Q: What does r²SCAN+SOC give for the (110) surface of MgSrBa₂ (space group P4/mmm) (film 15.3 angstroms in thickness) (remark: doubtful: the differences between the cells may be largely numerical noise or rounding)?
A: The vacuum work function is 2.50 eV.

Q: What does DFT-PBEsol give for the (101̄1) surface of Ag₂CaLi₂P₂ (space group R3̄m) (film 3.6 angstroms in thickness)?
A: The vacuum work function is 3.21 eV.

Task: estimate the DFT (LDA) result for the (100) surface of SrPdNiSb2 (space group P4/nmm) (4.5 Å film).
Answer: vacuum work function 3.71 eV

Q: What does DFT-PBEsol give for the (110) surface of CoCrO4 (space group Cmcm) (4.5 Å film) (remark: doubtful)?
A: The vacuum work function is 6.09 eV.

Q: What does DFT-PBEsol give for the (001) surface of Rh₈ZrSb₂ (space group Immm) (film 6.1 angstroms in thickness)?
A: The vacuum work function is 4.82 eV.

Task: estimate the DFT (r2SCAN) result for the (110) surface of GaCoMn (space group I4mm) (film 4.2 angstroms in thickness).
Answer: vacuum work function 4.75 eV

Task: estimate the vdW-DF2 result for the (110) surface of MnCrVTi (space group P4mm) (film 6.1 angstroms in thickness) (remark: doubtful: the cells may be in different spin or electronic states, so their differences needn't come from the stated change).
Answer: vacuum work function 4.29 eV

Q: What does MGGAC give for the (100) surface of Ru2Si (space group C2/m) (9.7 Å film)?
A: The vacuum work function is 4.14 eV.

Q: What does DFT-PBEsol give for the (010) surface of Hf₅C₄N (space group Immm) (film 9.2 angstroms in thickness)?
A: The vacuum work function is 3.57 eV.

Task: estimate the rVV10 result for the (010) surface of Ca3Al2Si2 (space group Immm) (11.1 Å film).
Answer: vacuum work function 3.62 eV

Task: estimate the hybrid DFT (HSE06) result for the (001) surface of Ir₄BaGe₆ (space group I4̄2m) (film 4.5 angstroms in thickness).
Answer: vacuum work function 4.83 eV

Task: estimate the DFT-PBEsol result for the (110) surface of AgIrSc₂ (space group Fm3̄m) (film 4.6 angstroms in thickness).
Answer: vacuum work function 3.52 eV